Calculated properties

Calculations on the recoil ejection of SiBr from the surface of initially clean asymmetric-dimer Si(100)-p(2×2) with HBr added to a coverage of 3.4 × 10¹⁴ cm⁻² (kick along the outward normal to the group SiBr as a whole, which has 3 Si-Si bonds to the surface and whose Si lies 2.07 Å below the highest atom, 1.18 nm² cell at 0 K) with r2SCAN meta-GGA (remark: this method missed its lab check on differences between elements' cohesive energies) yield a frozen-atom removal energy (to take neutral SiBr far away with every atom frozen) of 6.40 eV.

With rev-vdW-DF2, we obtain for CC(O)CCHO* + O* -> CC(O)CCO* + OH* on Ir (100) (remark: this method missed its lab check; a much lower path may exist) an activation barrier from the separately adsorbed reactants of 1.43 eV.